Simulation summary

Hf9C2N8 in P-1 was studied in DFT (r2SCAN), where its magnetic moment equals 0.0 μB/atom.
Within DFT (r2SCAN), Co$_7$Mn$_3$Si$_2$ in Immm is found to have a magnetic moment of 1.6 μB/atom.
Within DFT (r2SCAN), Hf$_7$B$_{10}$N$_2$ in P$\bar{3}$m1 (remark: the magnetic order is undecided) is found to have a magnetic moment of 0.0 μB/atom.
SnPbO$_4$ in Cmmm was studied in DFT (r2SCAN), where its magnetic moment equals 0.0 μB/atom.
Within r²SCAN+U, MnP2O7 in P-1 is found to have a magnetic moment of 0.0 μB/atom.
Within DFT (r2SCAN), Al$_7$Au$_{24}$La$_{16}$K in Cm is found to have a magnetic moment of 0.0 μB/atom.
Within r²SCAN+rVV10, BaNaKO$_2$ in P$\bar{3}$m1 is found to have a magnetic moment of 0.0 μB/atom.
Within DFT (r2SCAN), Al$_2$Ir$_3$Os$_2$ZrHf$_2$LiSi in Imm2 is found to have a magnetic moment of 0.0 μB/atom.